First-principles data

GeSi5 (P3m1), (0001) biaxial strain, ε = +1.5% by PBEsol (remark: without LO-TO splitting) → highest optical phonon frequency at Γ 488 1/cm
wurtzite magnesium telluride (P63mc), (0001) biaxial strain, ε = -1.5% by MACE-MPA-0+D3(BJ) (machine-learned potential) (remark: without LO-TO splitting) → highest optical phonon frequency at Γ 266 1/cm
InGaAl2P4 (P3m1), +3% biaxial strain in the (0001) plane, other dimensions held by PBEsol (remark: without LO-TO splitting) → highest optical phonon frequency at Γ 417 1/cm
TiNbCN (P4/mmm) by PET-OMat-S (machine-learned potential) (remark: without LO-TO splitting) → highest optical phonon frequency at Γ 611 1/cm